* cubic InNi3H (space group Pm-3m), element: H: r²SCAN energy relative to competing phases after complete removal of hydrogen 71 meV per atom
* trigonal Rh10Mg2H3 (space group P-3m1), element: H: r²SCAN energy relative to competing phases after complete removal of hydrogen 12 meV per atom
* MgRh7H2 (space group Fm-3m), element: H: PBE energy relative to competing phases after complete removal of hydrogen -13 meV per atom